Q: What does TASK give for As on Ga's site with added H near the interface of Al2O3 on cation-terminated In0.5Ga0.5As(001) (0.6 Å beneath interface 1 in In₀.₅Ga₀.₅As, upper cation-terminated (001) In₀.₅Ga₀.₅As–Al₂O₃ interface) (remark: one site in one model; shallow levels aren't counted; the passivant doesn't stay bonded at the defect; includes a wider rearrangement of the stack)?
A: The q(EF = E_VBM), In₀.₅Ga₀.₅As is 1 e and the most stable defect charge when the Fermi energy is at the bottom of the In₀.₅Ga₀.₅As conduction band is 0.00 e.